Calculated properties

L12 TiCo$_{3}$ (space group Pm$\bar{3}$m), compare: mixture
functional: RPBE against the same mixture relaxed again
RPBE formation energy with respect to the mixture of competing phases: -44 meV per atom

mu-Ta$_{7}$Co$_{6}$, compare: mixture
functional: RPBE against the same mixture relaxed again
RPBE formation energy with respect to the mixture of competing phases: -76 meV per atom

Ni$_{2}$Si$_{3}$ (space group P6$_{3}$/mmc), compare: mixture
functional: RPBE against the same mixture relaxed again
RPBE formation energy with respect to the mixture of competing phases: 16 meV per atom

Mo$_{2}$BC (space group Cmcm), compare: mixture
functional: RPBE against the same mixture relaxed again
RPBE formation energy with respect to the mixture of competing phases: 49 meV per atom

monoclinic Nb$_{6}$C$_{5}$, compare: mixture
functional: RPBE against the same mixture relaxed again
RPBE formation energy with respect to the mixture of competing phases: -68 meV per atom

Hf5TaN6 (space group C2/m), compare: mixture
functional: RPBE against the same mixture relaxed again
RPBE formation energy with respect to the mixture of competing phases: 71 meV per atom